Simulation summary

crystal & space group & method & compression modulus [GPa] \\
\hline
tetragonal Nb$_{3}$Hf & P4/mmm & HSE & 156 \\
SrCaAsI & R3m & GGA-PBEsol & 31 \\
trigonal Pt$_{2}$HfO$_{6}$ & P-31m & PET-OMat-S (machine-learned potential) & 202 \\
cubic CuAgSb & F-43m & HSE & 80 \\
monoclinic LuSbBr$_{6}$ & C2 & rVV10 & 14 \\
trigonal Zn$_{2}$Co$_{2}$Si & P-3m1 & HISS & 165 \\
Al3GaPAsSb2 & Amm2 & SevenNet-0 (machine-learned potential) & 55 \\
BaSrZn2Sn2 & P-3m1 & GGA-PBEsol & 41 \\